First-principles data

MACE-MPA-0 (machine-learned potential) run on rhombohedral Al2As7GaIn4 (space group R3m) finished: bulk modulus B_0 = 56 GPa
MACE-MPA-0+D3(BJ) (machine-learned potential) run on monoclinic Al3O8ScZn2 (space group Cm) finished: bulk modulus B_0 = 190 GPa
MACE-MPA-0 (machine-learned potential) run on orthorhombic ordered Sc0.5In0.5N (space group Pmm2) finished: bulk modulus B_0 = 169 GPa
DFT-LDA run on Sn (space group Pm-3m) finished: bulk modulus B_0 = 57 GPa; vs expt.: Sn (β, I41/amd): bulk modulus = 55.081 GPa (isothermal)
MACE-MPA-0 (machine-learned potential) run on monoclinic ordered Mg0.8Zn0.2S (space group C2/m) finished: bulk modulus B_0 = 73 GPa
PET-OMat-S (machine-learned potential) run on trigonal AsCd2I (space group P3m1) finished: bulk modulus B_0 = 36 GPa
SevenNet-l3i5 (machine-learned potential) run on tetragonal O6Sn2TiZr (space group P4/mmm) finished: bulk modulus B_0 = 162 GPa
PET-MAD-S 1.6 (machine-learned potential) run on rhombohedral AlGaNP (space group R3m) finished: bulk modulus B_0 = 99 GPa